Within DFT (PBE), AgIn in P-6m2 is found to have an electronic DOS in a window of about ±0.4 eV centered on the Fermi energy of 0.322 states/eV per atom. rock salt ZrN in Fm3̄m, cubic was studied in DFT (PBEsol), where its electronic DOS in a window of about ±0.2 eV centered on the Fermi energy equals 0.326 states/eV per atom and its average Fermi velocity equals 10.37 10⁵ m/s.